Formula & Space group & System & Functional & Result \\
\hline
NbW3Se5Te3 & P3m1 & -3% uniaxial strain along [0001] & MGGAC & near-Fermi-level density of states (DOS, window half-width ≈ 0.4 eV) 0.218 states/eV per atom \\
Zr$_{8}$Cu$_{2}$FeNi & P422, no. 89 & - & HSE06 hybrid DFT & calculated band gap 0.00 eV \\